Calculated properties

With r2SCAN+rVV10, we obtain for the (101) facet of tetragonal Ba2Sc2Bi2S [I4/mmm] (terminated by ScS over Ba) a vacuum work function of 2.59 eV.